Calculated properties

crystal  symmetry  case  functional  result
RaGaAs  P3m1  -  hybrid DFT (HSE06)  computed smallest direct gap 0.914 eV; hole mass (harmonic mean over directions) 0.259 m_e
BaInAlTe4(100) surface  P4/nbm, No. 125  film 12.8 angstroms in thickness  HISS+SOC  computed smallest direct gap 2.204 eV
ordered Hg0.5Zn0.5O(10-10) surface  R-3m, No. 166  film 5.5 angstroms in thickness  hybrid DFT (HSE06)  computed smallest direct gap 1.131 eV
Na3BrI2(110) surface  I4/mmm, No. 139  film 9.4 angstroms in thickness  hybrid DFT (HSE06)  computed smallest direct gap 4.883 eV
GaAlNAs(100) surface  Pmn21, No. 31  film 8.7 angstroms in thickness  HISS  computed smallest direct gap 2.429 eV
SnPt3S8  P2/m, No. 10  ultrathin sheet, number of layers: 2  HSE06+D3  computed smallest direct gap 2.374 eV
CaLaAgSe3  P21/m  -  hybrid DFT (HSE06)  computed smallest direct gap 1.613 eV
KCl3  P-1  (001) surface, 7.6 Å film  HSEsol  computed smallest direct gap 4.089 eV